Formula	Symmetry	System	observed	Functional	Result
monoclinic Lu₂NbO₈Ta	#3	point defect V_Lu[0] (site 1 of 2), 24-atom cell	-	PBE	net spin magnetisation per cell 3 μ_B; maximum local spin moment 0.445 μ_B
ZrN	P63/mmc	(10-10) surface, 11.0 Å film	ZrN (Fm-3m): work function 3.9 eV	r2SCAN	electron work function 3.6 eV